{"formula": "4H-SiC", "case": "Ta_{Si}, in its lowest form at each charge", "xc": "HSE06", "remark": "not checked against measurements", "thermodynamic transition level ε(+1/0) relative to the valence band maximum at a hydrostatic volumetric strain of -1.5% [eV]": 2.526, "thermodynamic transition level ε(+1/0) relative to the valence band maximum at a hydrostatic volumetric strain of +1.5% [eV]": 2.475, "(+1/0) charge transition level above the VBM at -2% biaxial strain in the (001) plane [eV]": 2.523, "(+1/0) charge transition level above the VBM at +2% biaxial strain in the (001) plane [eV]": 2.313, "ε(+1/0) − E_VBM for the lowest-energy orientation under [100] uniaxial stress at -1% strain [eV]": 2.428, "ε(+1/0) − E_VBM for the lowest-energy orientation under [100] uniaxial stress at +1% strain [eV]": 2.422}